- Si2N2O (Cmc21), F on O's site, charge -1: DFT (r2SCAN) (remark: such values missed their lab check; the frozen core may make Si's shifts 10 to 20% too large) Si 2p BE shift vs. defect-free bulk in the initial-state approximation (single atom 3.9 Å from the defect centre, higher-valued of 2 environments at this distance) -0.59 eV